Calculated properties

ScHfSnN (P-3m1, #164) | HSE06 | lowest zone-centre optic mode frequency (negative when imaginary) 64.78 cm⁻¹
BaBi2ZrO6 (R-3, #148) | PBEsol | εs 48.5
YSc4AlN6 (Pmmm, #47) | vdW-DF3-opt2 | cell volume per atom 11.5 Å³/atom
Ti2Se (P63/mmc, #194), biaxially strained by -3.6% in the (0001) plane, cell otherwise fixed | r²SCAN (remark: without LO-TO splitting) | ω_max(Γ) 360 cm⁻¹
ordered Ba0.75Ca0.25S (Cmmm, #65) | r²SCAN | cell volume per atom 30.7 Å³/atom
Ni2PdIn (P4/mmm, #123), using the Ni2AuIn cell parameters | OFR2 | computed VBM–CBM gap 0.00 eV
LaLu5WO12 (P1, #1) | r²SCAN (remark: doubtful) | hole effective mass (harmonic mean over directions) 2.458 m₀
Ag2Cu3Al2 (C2/m, #12) | r²SCAN | DOS near EF (about ±0.4 eV) 0.244 states/eV per atom